DFT results

According to r2SCAN+rVV10, C4MnNS5 in C2/c, #15 (pressure: 2 GPa) has a hole mass (harmonic mean over directions) of 1.299 m_e.

According to r²SCAN, Cs2RbTaS2Se2 in Cmm2, #35 has a mean electron effective mass of 1.03 electron masses.

At the r²SCAN level, TiCuAgF8 in P3m1, #156 (pressure: 8 GPa) (remark: doubtful) shows a density of states within about 0.4 eV of the Fermi level of 0.115 states/eV per atom and a largest spin moment on one atom of 0.826 μB.

At the r²SCAN level, Y2Pt2In in P4/mbm, #127 (ε_biax = -1.5% in the (001) plane) shows a mean in-plane stress, positive in tension of -2.097 GPa.

At the r²SCAN level, Y2NbVO8 in I-4m2, #119 (ε_biax = -0.5% in the (110) plane) shows an energy relative to the unstrained cell of 0.473 meV/atom and a mean in-plane stress, positive in tension of -0.934 GPa.

At the EAM (force field) level, ZrTiCo2 in P42/mmc shows a transverse speed of sound in a polycrystal of 2.372 km/s and an elastic Debye temperature of 322.2 K.

At the PBEsol level, a freestanding sheet of Ge2Bi2Te5 shows a mean electron effective mass of 0.10 electron masses.

At the PBEsol+DMFT level, MnNi5 in P-62m shows a calculated band gap of 0.0 eV.

At the PBEsol+SOC level, MnCuSn in I4mm, #107 (pressure: 8 GPa) shows a density of states within about 0.2 eV of the Fermi level of 0.845 states/eV per atom, a largest spin moment on one atom of 2.972 μB and a largest orbital moment on one atom, in size of 0.024 μB.

According to HSEsol, V6AlSn in P3 has a calculated band gap of 0.0 eV.

At the vdW-DF-cx level, NbSnS2Se2 in P-3m1, #164 (remark: doubtful: it includes the strain energy of another functional's geometry) shows a formation energy of -0.7 eV per atom.

According to HSE06, Ba2TiO3F2 in P4/nmm, #129 has a calculated smallest direct gap of 4.550 eV and a hole mass (harmonic mean over directions) of 1.504 m_e.

According to HSE12s+SOC, TaPt6Sn in P4/mmm, #123 has a calculated band gap of 0.0 eV.

At the vdW-DF2 level, ScBiS3 in R3c, #161 (+2% equibiaxial strain in (0001), other strain components zero) (remark: doubtful) shows a mean electron effective mass of 1.14 electron masses.

According to r2SCAN+rVV10, Rb2Sc2Bi2S in I4/mmm, #139 (at the lattice parameters of Cs2Sc2Bi2S) has a mean distance to the nearest neighbour of 2.948 Å and a mean distance from the Rb site to its 5 nearest neighbours of 3.714 Å.

At the r²SCAN level, NiPd5Si3 in I-4m2, #119 shows a density of states within about 0.2 eV of the Fermi level of 0.453 states/eV per atom.

According to r²SCAN, Sn2Cd2SeTe3 in R-3m, #166 has a density of states within about 0.2 eV of the Fermi level of 0.121 states/eV per atom.

At the r²SCAN level, Ag3InSe2 in R32, #155 (at the lattice parameters of Ag3AuSe2) shows a density of states within about 0.2 eV of the Fermi level of 0.590 states/eV per atom.

At the PBEsol level, HgGa2Te2Se2 in P1, #1 shows a bulk modulus of 33 GPa.

At the PBEsol level, KPbTa2O6 in Fm-3m, #225 (uniaxially strained by -1% along [110]) shows a density of states within about 0.2 eV of the Fermi level of 0.244 states/eV per atom, an energy relative to the unstrained cell of 0.819 meV/atom and a uniaxial stress, positive in tension of -1.955 GPa.

At the TM level, Sr2BiI in P4/mmm, #123 (at the lattice parameters of Ca2BiI) shows a density of states within about 0.2 eV of the Fermi level of 0.159 states/eV per atom and a mean Fermi velocity of 3.858 10⁵ m/s.

At the r²SCAN level, Nb3W4Mo in P4/mmm, #123 shows a volume of 17 Å³ per atom.

At the PBEsol level, Ca4P2BrI in R-3m, #166 shows a hole mass (harmonic mean over directions) of 0.650 m_e, a shear modulus (Hill average) of 23.32 GPa, a Young's modulus (Hill average) of 57.92 GPa, an elastic constant C11 of 77.42 GPa and an elastic constant C12 of 22.43 GPa.

According to PBEsol+DMFT, TiPt2Al5 in I4/mmm, #139 (uniaxially strained by -2.4% along [100]) has a largest lasting moment of a d shell in the paramagnet of 0.066 μB, a largest instantaneous moment of a d shell of 1.635 μB and a mass enhancement of the quasiparticles of 1.071.